Computed values

Crystal, Method, Remark, Result
"largely disordered LaRe gate electrode on amorphous ZrO2, with 7 interfacial O atoms per nm²", DFT (r2SCAN), a learned potential made the glass, vacuum work function of the electrode cleaved from the insulator 2.830 eV
WS2(0001) (P6_3/mmc) deposited on RbAu(110) (Pm-3m), r2SCAN+rVV10, -, work of separation per unit area 0.40 J/m²; shortest interatomic distance across the interface 3.28 Å; interface dipole potential step ΔV 0.82 eV